Compound & Symmetry & Case & measured & Theory & Remark & Conduction-band effective mass [m₀] \\
\hline
Cl6 Ge2 Pb1 & No. 12 & uniaxially strained by -3% along [100] & - & HSE06 & - & 0.51 \\
Li3 Pd2 Pt1 Sc3 Si3 & No. 44 & - & - & GAM & - & 0.87 \\
Ca3Y2MoO9 & P-3m1 & - & - & revTPSS & doubtful & 0.80 \\
Al2Ge2O7 & C2/m & at 9 GPa & - & GLLB-SC & - & 0.42 \\
ordered Zr0.75Ti0.25O2 & No. 215 & pressure: 2.5 GPa & - & r2SCAN & doubtful & 2.02 \\
C2H4S2 & No. 33 & +1.5% [010]/[100] shear strain & - & r2SCAN-L & doubtful: the cell may not be fully relaxed & 2.72 \\
Ba2 I6 Sn1 & No. 166 & keeping the Sr2SnI6 lattice & - & r2SCAN+rVV10 & - & 0.42 \\
Te1 Zn1 & No. 62 & pressure: 2 GPa & Te1 Zn1 (F-43m) at ambient pressure: electron mass 0.12 m_e (average weighted mass) & PBEsol & doubtful & 0.17 \\
C1 O1 Te1 & No. 160 & pressure: 0.5 GPa & - & HISS & - & 0.93 \\
As4 Ca1 Cd1 Ge2 & No. 1 & - & - & r2SCAN & - & 0.14 \\
Al1 C1 O1 Y1 & No. 166 & uniaxially strained by -1.6% along [11-20] & - & PBEsol & doubtful & 0.37 \\
Cd2 O8 Pd2 Pt1 & No. 12 & - & - & PBEsol & doubtful & 1.12 \\
C12H24N2Te2 & No. 2 & - & - & r2SCAN+D3(BJ) & - & 2.64 \\
Au1 F6 V1 & No. 148 & - & - & TM & - & 3.17 \\
C4H10N2O2 & Pnma & +1.6% biaxial strain in the (100) plane, other dimensions held & - & rVV10 & - & 2.36 \\
CaSnC2O6 & R-3 & +3% biaxial strain in the (0001) plane & - & LDA & - & 1.10 \\
C8H32N4O16P4 & No. 82 & pressure: 2 GPa & - & PBEsol+D3 & - & 1.13 \\
orthorhombic BeSiN2 & No. 33 & -1% biaxial strain parallel to (010) & - & HSE06 & - & 0.45 \\
Na3LaCl6 & R3 & - & - & HSE06 & - & 2.51 \\
S1 Se2 & No. 4 & - & - & MN15-L & doubtful & 0.57 \\
Au1 In1 Sn1 Te4 & No. 82 & keeping the AgInSnTe4 lattice & - & r2SCAN & - & 0.07 \\
Br5 Cs2 Hf1 I1 & No. 107 & +1% biaxial strain parallel to (110) & - & HLE17 & doubtful & 2.72 \\
Hf1 S1 Se5 Sn2 & No. 156 & - & - & r2SCAN+rVV10 & - & 0.40 \\
N1 O1 Sb1 & No. 24 & uniaxial strain ∥ [001]: -4.5%, transverse dimensions constant & - & HSE06 & - & 0.44 \\
C8H6Se2 & No. 14 & pressure: 2 GPa & - & MGGAC & doubtful & 2.02 \\
Bi1 Ir1 Se1 & No. 198 & uniaxially strained by +0.8% along [111] & - & PBEsol & - & 0.33 \\
Ba1 La1 N1 O1 & No. 160 & - & - & PBEsol & - & 0.76 \\
CNH6F & No. 160 & - & - & r2SCAN+D3(BJ) & - & 0.96 \\
Bi1 K2 Li1 & No. 63 & - & - & optPBE-vdW & - & 0.10 \\
B1 In2 N4 Sc1 & No. 160 & - & - & mTASK & - & 0.14 \\
Ge1 N8 Si2 Sn3 & No. 8 & pressure: 10 GPa & - & PBEsol & - & 0.32 \\
C4H4Cl2 & P-1 & at 3 GPa & - & rVV10 & - & 0.87 \\